According to DFT (r2SCAN), CsMg2(BF4)5 (space group P-1) has a theoretical bandgap energy of 8.62 eV.
At the DFT (r2SCAN) level, CdSiP2 (space group Pna2_1, no. 33) shows a density of 3.94 g/cm³, an E_hull (compound itself excluded from the hull) of -111 meV per atom and a crystal binding energy relative to isolated atoms of 3.41 eV per atom. Measurements on CdSiP2 (chalcopyrite, I-42d) find a density of 4 g/cm³.
According to DFT (r2SCAN), Sr2AgSF3 (space group P4/nmm) has a cell volume per atom of 17.7 Å³ per atom.
According to DFT (r2SCAN), RaBe13 (space group Fm-3c) has an incompressibility of 83 GPa.
According to r2SCAN+rVV10, the (012) surface of α′-P4Se3 (space group Pnma) has a γ_surf of 0.17 J m⁻².
According to DFT (r2SCAN), Ta3Ir4Ga (space group P2/m, no. 10) has a net magnetization of 0.00 μB per atom.
According to DFT (r2SCAN), the (110) surface of Na2Sr10Zn12O22(O2) (space group P1) (remark: perhaps lowered by a distortion) has a γ_surf of 0.79 J m⁻².
At the DFT (r2SCAN) level, the (101) face of FeIrAl2 (space group I4/mmm, no. 139) shows an electron work function of 4.24 eV.
At the DFT (r2SCAN) level, SrSc7As4S4 (space group Pmmm, no. 47) shows a formation energy of -1.89 eV per atom.
According to DFT (r2SCAN), Gd2CrO6 (space group C2/c, no. 15) has a cell volume per atom of 13.3 Å³ per atom.
According to DFT (r2SCAN), the (001) surface of AgSbO3 (space group Pmma) has a γ_surf of 0.79 J m⁻².
At the hybrid DFT (HSE06) level, Si24O48(O2) (space group P4/mmm) shows a theoretical min. direct gap of 5.37 eV.
At the hybrid DFT (HSE06) level, NaLi10Ca4NbSi4S20 (space group C2, no. 5) shows a theoretical bandgap energy of 2.39 eV.
At the DFT (r2SCAN) level, the (001) face of Cu55Au4Si7 (space group P-1, no. 2) shows a γ_surf of 1.11 J m⁻².
At the G₀W₀@r2SCAN (with r2SCAN's spin-orbit coupling added) level, BiSbO2S (space group C2/m, no. 12) shows a theoretical lowest direct G₀W₀ quasiparticle gap including SOC of 2.33 eV and a theoretical difference between the direct and fundamental band gaps (G0W0+SOC) of 0.00 eV.
At the DFT (r2SCAN) level, BaNi2(AsO4)2 (space group R-3) shows a density of 5.28 g/cm³, an E_hull (compound itself excluded from the hull) of -30 meV per atom and a crystal binding energy relative to isolated atoms of 4.81 eV per atom.